Ge3NiPd5 (Amm2), +1.2% strain applied along the [010] axis by MACE-MPA-0 (machine-learned potential) -> volume 15 Å³ per atom